DFT results

With r²SCAN, we obtain for an O atom (bonded to 3 Ga; 2.86 Å from the defect) at an O vacancy holding one H (charge +1; as H on metal; the missing O was bonded to 2 Ga and 1 Zn; nearest metals Zn at 1.6 Å, Ga at 1.7 Å, Ga at 3.1 Å, Ga at 3.1 Å and Ga at 3.3 Å) in a-InGaZnO (In:Ga:Zn = 1:4:1) (remark: not checked against measurements; a learned potential made the glass; without the cell's charged background, about 0.2 eV higher per unit of positive charge; with the core hole its sign may differ) an initial-state O 1s binding-energy shift (relative to its element's mean in the defect-free film) of 0.59 eV and an initial-state O 1s binding-energy shift (relative to the same atom without the defect) of -0.08 eV.
With r²SCAN, we obtain for an O atom (bonded to 2 In and 1 Ga; to 1 In and 1 Ga without the defect; 3.54 Å from the defect) at an O vacancy holding two H (charge 0; as two H on metals; the missing O was bonded to 1 In and 2 Ga; nearest metals Ga at 2.0 Å, Ga at 2.2 Å, In at 2.7 Å, In at 3.4 Å and In at 3.6 Å) in a-InGaZnO (In:Ga:Zn = 3:1:1) (remark: not checked against measurements; a learned potential made the glass; with the core hole its sign may differ) an initial-state O 1s binding-energy shift (relative to its element's mean in the defect-free film) of -0.19 eV and an initial-state O 1s binding-energy shift (relative to the same atom without the defect) of 0.58 eV.
With r²SCAN, we obtain for an O atom (bonded to 3 In; to 3 In and 1 Zn without the defect; 2.85 Å from the defect) at an O vacancy (charge +2; the missing O was bonded to 2 In, 1 Ga and 1 Zn; nearest metals In at 2.3 Å, In at 2.6 Å, Zn at 2.7 Å, Ga at 2.7 Å and In at 3.4 Å) in amorphous In-Ga-Zn oxide (In:Ga:Zn = 2:3:1) (remark: not checked against measurements; a learned potential made the glass; without the cell's charged background, about 0.2 eV higher per unit of positive charge; with the core hole its sign may differ) an initial-state O 1s binding-energy shift (relative to its element's mean in the defect-free film) of -0.13 eV and an initial-state O 1s binding-energy shift (relative to the same atom without the defect) of -0.21 eV.
Calculations on an O atom (bonded to 1 In, 1 Ga and 2 Zn; 3.67 Å from the defect) at interstitial H (charge +1; as a hydroxyl; nearest metals Ga at 2.2 Å, Ga at 2.4 Å, Zn at 2.5 Å, In at 3.0 Å and In at 3.0 Å) in a-InGaZnO (In:Ga:Zn = 3:2:1) with r²SCAN (remark: not checked against measurements; a learned potential made the glass; without the cell's charged background, about 0.2 eV higher per unit of positive charge; with the core hole its sign may differ) yield an initial-state O 1s binding-energy shift (relative to its element's mean in the defect-free film) of 0.51 eV and an initial-state O 1s binding-energy shift (relative to the same atom without the defect) of 0.07 eV.
With r²SCAN, we obtain for an O atom (bonded to 4 Zn; 3.93 Å from the defect) at interstitial H (charge -1; as H on metal; nearest metals Zn at 1.6 Å, Zn at 1.7 Å, Ga at 2.7 Å, Zn at 3.0 Å and Ga at 3.5 Å) in a-Ga-Zn-O (cation ratio Ga:Zn = 1:2) (remark: not checked against measurements; a learned potential made the glass; usually not the lowest form at this charge; includes a lasting rearrangement of the glass; without the cell's charged background, about 0.2 eV higher per unit of positive charge; with the core hole its sign may differ) an initial-state O 1s binding-energy shift (relative to its element's mean in the defect-free film) of -0.43 eV and an initial-state O 1s binding-energy shift (relative to the same atom without the defect) of 0.04 eV.
With r²SCAN, we obtain for an O atom (bonded to 4 In; 3.70 Å from the defect) at interstitial H (charge +1; as a hydroxyl; nearest metals In at 2.8 Å, In at 2.9 Å, In at 2.9 Å, In at 3.0 Å and In at 3.0 Å) in a-InGaZnO (In:Ga:Zn = 10:1:1) (remark: not checked against measurements; a learned potential made the glass; includes a lasting rearrangement of the glass; without the cell's charged background, about 0.2 eV higher per unit of positive charge; with the core hole its sign may differ) an initial-state O 1s binding-energy shift (relative to its element's mean in the defect-free film) of -0.21 eV and an initial-state O 1s binding-energy shift (relative to the same atom without the defect) of 0.07 eV.
Calculations on an O atom (bonded to 3 Ga; 2.84 Å from the defect) at an O vacancy (charge 0; the missing O was bonded to 1 In and 2 Ga; nearest metals In at 1.3 Å, Ga at 1.6 Å, In at 3.5 Å, Ga at 3.5 Å and Ga at 3.5 Å) in a-In-Ga-O (cation ratio In:Ga = 1:1) with r²SCAN (remark: not checked against measurements; a learned potential made the glass; includes a lasting rearrangement of the glass; with the core hole its sign may differ) yield an initial-state O 1s binding-energy shift (relative to its element's mean in the defect-free film) of 0.80 eV and an initial-state O 1s binding-energy shift (relative to the same atom without the defect) of -0.18 eV.
Calculations on an O atom (bonded to 3 In; 2.90 Å from the defect) at an O vacancy with one H 4.0 Å away (charge -1; as H on metal; the missing O was bonded to 4 In; the metals nearest to the vacant site are In at 1.7 Å, In at 1.9 Å, In at 2.0 Å, Zn at 3.7 Å and Ga at 3.8 Å) in amorphous In-Ga-Zn oxide (In:Ga:Zn = 4:1:1) with r²SCAN (remark: not checked against measurements; a learned potential made the glass; metals trap two of the electrons, and in HSE06 such forms are almost never as stable as charge +1; without the cell's charged background, about 0.2 eV higher per unit of positive charge; with the core hole its sign may differ) yield an initial-state O 1s binding-energy shift (relative to its element's mean in the defect-free film) of -0.22 eV and an initial-state O 1s binding-energy shift (relative to the same atom without the defect) of 0.21 eV.
With r²SCAN, we obtain for an O atom (bonded to 3 Ga; 3.46 Å from the defect) at interstitial H (charge -1; as a hydroxyl; nearest metals Ga at 2.3 Å, Ga at 2.8 Å, Ga at 2.8 Å, Ga at 2.8 Å and Ga at 3.2 Å) in a-In-Ga-O (cation ratio In:Ga = 1:5) (remark: not checked against measurements; a learned potential made the glass; the structure isn't a minimum in HSE06; metals trap two of the electrons, and in HSE06 such forms are almost never as stable as charge +1; without the cell's charged background, about 0.2 eV higher per unit of positive charge; with the core hole its sign may differ) an initial-state O 1s binding-energy shift (relative to its element's mean in the defect-free film) of 0.37 eV and an initial-state O 1s binding-energy shift (relative to the same atom without the defect) of -0.20 eV.
Calculations on an O atom (bonded to 3 Ga; 2.50 Å from the defect) at an O vacancy with one H 2.1 Å away (charge -1; as H on metal; the missing O was bonded to 3 Ga; the metals nearest to the vacant site are Ga at 1.5 Å, Ga at 1.6 Å, Ga at 2.1 Å, Ga at 3.2 Å and Zn at 3.3 Å) in a-Ga-Zn-O (cation ratio Ga:Zn = 5:1) with r²SCAN (remark: not checked against measurements; a learned potential made the glass; metals trap two of the electrons; without the cell's charged background, about 0.2 eV higher per unit of positive charge; with the core hole its sign may differ) yield an initial-state O 1s binding-energy shift (relative to its element's mean in the defect-free film) of -0.23 eV and an initial-state O 1s binding-energy shift (relative to the same atom without the defect) of -0.50 eV.
Calculations on an O atom (bonded to 2 In and 2 Ga; 2.52 Å from the defect) at an O vacancy holding two H (charge 0; as two H on metals; the missing O was bonded to 2 In and 2 Ga; nearest metals In at 1.9 Å, Ga at 2.1 Å, In at 2.1 Å, Ga at 2.9 Å and Ga at 3.4 Å) in a-In-Ga-O (cation ratio In:Ga = 2:1) with r²SCAN (remark: not checked against measurements; a learned potential made the glass; includes a lasting rearrangement of the glass; with the core hole its sign may differ) yield an initial-state O 1s binding-energy shift (relative to its element's mean in the defect-free film) of 0.59 eV and an initial-state O 1s binding-energy shift (relative to the same atom without the defect) of 0.20 eV.
With r²SCAN, we obtain for an O atom (bonded to 3 Ga; 2.61 Å from the defect) at an O vacancy (charge 0; the missing O was bonded to 3 Ga; nearest metals Ga at 1.4 Å, Ga at 1.5 Å, Ga at 2.8 Å, Ga at 3.2 Å and Ga at 3.3 Å) in amorphous Ga2O3 (remark: not checked against measurements; a learned potential made the glass; with the core hole its sign may differ) an initial-state O 1s binding-energy shift (relative to its element's mean in the defect-free film) of -0.16 eV and an initial-state O 1s binding-energy shift (relative to the same atom without the defect) of 0.04 eV.
Calculations on an O atom (bonded to 1 In, 1 Ga and 1 Zn; to 1 In, 1 Ga and 2 Zn without the defect; 3.72 Å from the defect) at an O vacancy (charge +2; the missing O was bonded to 1 In, 1 Ga and 1 Zn; nearest metals In at 2.1 Å, Ga at 2.4 Å, Zn at 2.7 Å, Ga at 3.6 Å and Ga at 3.7 Å) in a-InGaZnO₄ (cooling rate 3 K/ps) with r²SCAN (remark: not checked against measurements; a learned potential made the glass; includes a lasting rearrangement of the glass; without the cell's charged background, about 0.2 eV higher per unit of positive charge; with the core hole its sign may differ) yield an initial-state O 1s binding-energy shift (relative to its element's mean in the defect-free film) of 0.23 eV and an initial-state O 1s binding-energy shift (relative to the same atom without the defect) of 0.50 eV.
With r²SCAN, we obtain for an O atom (bonded to 2 In, 1 Ga and 1 Zn; to 2 In and 1 Ga without the defect; 2.94 Å from the defect) at an O vacancy holding two H (charge 0; as two H on metals; the missing O was bonded to 1 In, 1 Ga and 1 Zn; nearest metals Ga at 1.7 Å, Zn at 2.1 Å, In at 2.2 Å, Zn at 3.4 Å and Ga at 3.5 Å) in a-InGaZnO (In:Ga:Zn = 2:1:2) (remark: not checked against measurements; a learned potential made the glass; with the core hole its sign may differ) an initial-state O 1s binding-energy shift (relative to its element's mean in the defect-free film) of 0.08 eV and an initial-state O 1s binding-energy shift (relative to the same atom without the defect) of 0.10 eV.
With r²SCAN, we obtain for an O atom (bonded to 2 In and 3 Zn; 3.85 Å from the defect) at an O vacancy holding one H (charge +1; as H on metal; the missing O was bonded to 2 In and 2 Zn; nearest metals Zn at 1.9 Å, In at 2.2 Å, In at 2.4 Å, Zn at 2.7 Å and Zn at 3.6 Å) in amorphous In-Zn oxide (In:Zn = 1:5) (remark: not checked against measurements; a learned potential made the glass; without the cell's charged background, about 0.2 eV higher per unit of positive charge; with the core hole its sign may differ) an initial-state O 1s binding-energy shift (relative to its element's mean in the defect-free film) of 0.27 eV and an initial-state O 1s binding-energy shift (relative to the same atom without the defect) of -0.04 eV.
Calculations on an O atom (bonded to 3 In; 3.74 Å from the defect) at interstitial H (charge -1; as a hydroxyl; nearest metals In at 2.6 Å, In at 2.8 Å, In at 2.8 Å, In at 2.8 Å and In at 2.8 Å) in amorphous In-Zn oxide (In:Zn = 5:1) with r²SCAN (remark: not checked against measurements; a learned potential made the glass; it may ionize in a larger cell; metals trap two of the electrons, and in HSE06 such forms are almost never as stable as charge +1; includes a lasting rearrangement of the glass; without the cell's charged background, about 0.2 eV higher per unit of positive charge; with the core hole its sign may differ) yield an initial-state O 1s binding-energy shift (relative to its element's mean in the defect-free film) of -0.62 eV and an initial-state O 1s binding-energy shift (relative to the same atom without the defect) of -0.04 eV.
With r²SCAN, we obtain for an O atom (bonded to 2 In and 1 Ga; 3.51 Å from the defect) at an O vacancy (charge 0; the missing O was bonded to 2 In and 2 Ga; nearest metals In at 1.8 Å, Ga at 2.1 Å, Ga at 2.1 Å, In at 2.6 Å and Ga at 3.3 Å) in a-In-Ga-O (cation ratio In:Ga = 1:2) (remark: not checked against measurements; a learned potential made the glass; with the core hole its sign may differ) an initial-state O 1s binding-energy shift (relative to its element's mean in the defect-free film) of -0.08 eV and an initial-state O 1s binding-energy shift (relative to the same atom without the defect) of 0.06 eV.